Simulation summary

Calculations on Si at the C position in RhYBC (P4/nmm) (1 in 8) with AM05 (remark: doubtful: it includes the strain energy of another functional's geometry) yield a substitution energy of -0.2 eV.
Calculations on neutral antisite As on the Ga sublattice (site 1 of 3) in Al2Ga3InAs6 (Pm) (48-atom cell) with HSE06 hybrid DFT yield a mean outward shift of the defect site's first shell of neighbours of 0.125 Å and a largest shift of a host atom of 0.188 Å.
With PET-OMAD-S (machine-learned potential), we obtain for Zn2Sn2PBi2Sb (P1) a shear modulus (Hill average) of 19.10 GPa, a Young's modulus (Hill average) of 50.27 GPa, a highest zone-centre vibration of the computed cell of 325.9 cm⁻¹, an energy of mixing from Zn2Sn2PSb3 and Zn2Sn2PBi3 in the C2 structure of 0.804 meV/atom, a Poisson's ratio (Hill average) of 0.316 and a longitudinal speed of sound in a polycrystal of 3.293 km/s.
With r²SCAN+rVV10+SOC, we obtain for the (010) surface of YBa2S3 (C2/m) (18.9 Å film) a density of states within about 0.2 eV of the Fermi level of 0.324 states/eV per atom.
With GGA-PBEsol, we obtain for AlBN2 (P3m1) a static dielectric constant of 10.
With HSE06 hybrid DFT, we obtain for Lu substituting for Y in Y6IrO12 (R-3) (1 in 12) a computed widest gap near the Fermi level of 2.823 eV, a computed gap between filled and empty levels of 2.184 eV, a net spin moment of the cell of 6 μB and a largest spin moment on one atom of 1.301 μB.
With PBEsol+DMFT, we obtain for PdPtCoV (I-4m2) a largest lasting moment of a d shell in the paramagnet of 0.709 μB and a largest instantaneous moment of a d shell of 1.981 μB.
Calculations on inverse Heusler AlFeMn2 (F-43m) with MACE-MPA-0 (machine-learned potential) yield a longitudinal speed of sound in a polycrystal of 5.643 km/s, a transverse speed of sound in a polycrystal of 3.111 km/s and an elastic Debye temperature of 451.9 K.
Calculations on Ga at the Ir position (site 1 of 2) in IrNb (Pmma) (1 in 12) with r2SCAN meta-GGA yield a lattice constant a of 13.75 Å, a lattice constant b of 2.855 Å, a lattice constant c of 4.849 Å, a mean distance from the doped site to its 12 nearest neighbours of 2.830 Å and a change in volume per atom of 0.030 %.
With GGA-PBEsol, we obtain for MgAg2Zn6 (C2/m) a volume of 15 Å³ per atom.
Calculations on P at the Sb position in Sb2Se2Te (R-3m) (1 in 14) with rVV10 yield a substitution energy of 0.7 eV.
Calculations on the (101) surface of Sn2Ta (I4/mcm) (10.8 Å film) with rVV10 yield a density of states within about 0.2 eV of the Fermi level of 0.602 states/eV per atom.